{"formula": "Ce3Rh2Si2", "sg": "Pbcm, no. 57", "xc": "DFT-r2SCAN", "number of 5d electrons per cerium atom in filled states": 2.2, "centroid of the occupied Ce 5d PDOS (E_F = 0) [eV]": -2.35, "number of 4f electrons per cerium atom in filled states": 1.1, "centroid of the occupied Ce 4f PDOS (E_F = 0) [eV]": -0.49, "number of 4d electrons per rhodium atom in filled states": 8.3, "centroid of the occupied Rh 4d PDOS (E_F = 0) [eV]": -2.86}
{"formula": "Ra2CuCl6", "sg": "P2_1/c, no. 14", "xc": "r2SCAN+U+rVV10", "number of 3d electrons per copper atom in filled states": 9.3, "normalized first moment of the occupied Cu 3d projected density of states about the VBM [eV]": -3.26, "number of 3p electrons per chlorine atom in filled states": 5.7, "normalized first moment of the occupied Cl 3p projected density of states about the VBM [eV]": -1.51}